Calculated properties

intermetallic In5Ga2Sn4 (space group C2/m), Ge_{Sn} center (8-fold site), 1/12 substitution by WC (remark: doubtful: it includes the strain energy of another functional's geometry) -> substitution energy 0.37 eV
strontium vanadium cobalt phosphide SrVCoP2 (space group I-4m2), Cu_{Co} center, 1/5 substitution by DFT (r2SCAN) -> substitution energy 0.16 eV